First-principles data

[DFT (PBEsol)] orthorhombic Sr2Ru4Si3Ge (#38), 2.5 GPa: mean density of states in a window of roughly ±0.2 eV centred on E_F = 0.395 states/eV per atom